DFT results

At the PBEsol level, a neutral missing vanadium atom (Va_V) in NbTa2VC4 (Pmm2, orthorhombic) (simulation box of 32 atoms) shows a density of states N(E) averaged over approximately EF ± 0.4 eV of 0.367 states/eV per atom.